{"formula": "platinum silicide (Pt2Si3)", "sg": "P63/mmc", "xc": "r2SCAN", "formation energy [eV per atom]": -0.5}
{"formula": "rock-salt lanthanum arsenide", "sg": "Fm-3m", "case": "ε_biax = -3.6% in the (001) plane, all other strains zero", "xc": "PBE", "mean distance to the nearest neighbour [Å]": 2.985, "shortest distance from As to its first shell of neighbours [Å]": 2.985, "longest distance from As to its first shell of neighbours [Å]": 3.096}
{"formula": "tantalum niobium oxide (TaNbO5)", "sg": "Pm", "xc": "r2SCAN", "remark": "doubtful: it includes the strain energy of another functional's geometry", "formation energy [eV per atom]": -3.0}
{"formula": "zinc-blende gallium bismuthide", "case": "ε_[001] = +1.6%, uniaxial", "xc": "r2SCAN", "density [g/cm³]": 7.178, "mean distance to the nearest neighbour [Å]": 2.757, "shortest distance from Bi to its first shell of neighbours [Å]": 2.757, "longest distance from Bi to its first shell of neighbours [Å]": 2.757, "mean transverse strain [%]": -0.523}
{"formula": "Lu2GaYO6", "sg": "P-6m2", "xc": "MACE-MPA-0+D3(BJ) (machine-learned potential)", "volume [Å³ per atom]": 13}
{"formula": "GaAlNP", "sg": "Pmm2", "case": "+1% (001) biaxial strain", "xc": "AM05", "remark": "doubtful", "density of states within about 0.2 eV of the Fermi level [states/eV per atom]": 0.032}
{"formula": "titanium tantalum oxide (TiTaO4)", "sg": "Pmn21", "case": "in the TiVO4 lattice", "xc": "PBE", "mean distance to the nearest neighbour [Å]": 1.941, "mean distance from the Ta site to its 6 nearest neighbours [Å]": 1.997}
{"formula": "zirconium disulfide (ZrS2)", "sg": "Fm-3m", "xc": "PBEsol", "formation energy [eV per atom]": -1.4, "experiment": "ZrS2 (hexagonal, P-3m1): formation enthalpy = -577.4 kJ/mol, or -1.995 eV/atom (298 K)"}
{"formula": "Ta2MoCd intermetallic", "sg": "Fm-3m", "xc": "LDA", "formation energy [eV per atom]": 0.3}
{"formula": "cesium aluminum hydride (CsAlH4)", "sg": "I-4m2", "xc": "PBE", "lattice constant a [Å]": 7.240, "density [g/cm³]": 2.261, "mean distance to the nearest neighbour [Å]": 1.879, "shortest distance from Al to another atom [Å]": 1.640}
{"formula": "WNbSe2Te2", "sg": "P-6m2", "xc": "r2SCAN", "density of states within about 0.2 eV of the Fermi level [states/eV per atom]": 0.561}
{"formula": "MnNiInSn", "sg": "F-43m", "xc": "AM05", "density of states within about 0.2 eV of the Fermi level [states/eV per atom]": 0.510, "mean Fermi velocity [10⁵ m/s]": 4.086, "spin polarisation near the Fermi level [%]": -11.54, "largest spin moment on one atom [μB]": 3.550}